iridium monosilicide (IrSi) [Pnma], Ca diffusing by the vacancy mechanism, on Si's site, paired with a vacancy of Si, axes b < a < c by optB86b-vdW on r2SCAN geometries (remark: not checked against measurements; may not be converged with the cell's size; the host rearranges differently round the pair and the lone vacancy) => impurity–vacancy binding energy (positive if attractive) 1.73 eV
niobium mononitride (NbN) [P$\bar{6}$m2], In diffusing by the vacancy mechanism, on Nb's site, paired with a vacancy of Nb by r²SCAN (remark: not checked against measurements) => impurity–vacancy binding energy (positive if attractive) 0.58 eV
niobium diboride (NbB$_{2}$) [P6/mmm], Ag diffusing by the vacancy mechanism, on Nb's site, paired with a vacancy of Nb by PBEsol on r2SCAN geometries (remark: not checked against measurements) => impurity–vacancy binding energy (positive if attractive) 0.05 eV
RuSi [Pm-3m], Zn migration by the vacancy mechanism, on Si's site, paired with a vacancy of Si by PBEsol on r2SCAN geometries (remark: not checked against measurements; may not be converged with the cell's size) => impurity–vacancy binding energy (positive if attractive) -0.24 eV
vanadium mononitride (VN) [P$\bar{6}$m2], Rh diffusing by the vacancy mechanism, on N's site, paired with a vacancy of N by RPBE on r2SCAN geometries (remark: not checked against measurements; may not be converged with the cell's size; the host rearranges differently round the pair and the lone vacancy) => impurity–vacancy binding energy (positive if attractive) 1.24 eV
titanium disilicide (TiSi$_{2}$) [Cmcm], Y diffusing by the vacancy mechanism, on Ti's site, paired with a vacancy of Ti, axes a < c < b by PBEsol on r2SCAN geometries (remark: not checked against measurements) => impurity–vacancy binding energy (positive if attractive) 0.09 eV
AlCTi$_{2}$ [P6$_{3}$/mmc], W diffusing by the vacancy mechanism, starting from W on Al's site and a vacancy of Al, whose lowest pair has W moved to Ti's site by RPBE on r2SCAN geometries (remark: not checked against measurements; the host rearranges differently round the pair and the lone vacancy) => impurity–vacancy binding energy (positive if attractive) 0.58 eV
molybdenum disilicide (MoSi$_{2}$) [I4/mmm], Sb diffusing by the vacancy mechanism, on Si's site, paired with a vacancy of Si by RPBE on r2SCAN geometries (remark: not checked against measurements; may not be converged with the cell's size) => impurity–vacancy binding energy (positive if attractive) 0.90 eV